interstitially incorporated Al in amorphous Cu<sub>50</sub>Zr<sub>50</sub>, initially placed in the largest voids and relaxed, averaged over sites; DFT-r2SCAN (remark: a learned potential made the glass); magnetic moment of Al at its equilibrium site: 0.0 μ_B; nearest-neighbor distance of Al in the relaxed structure: 2.44 Å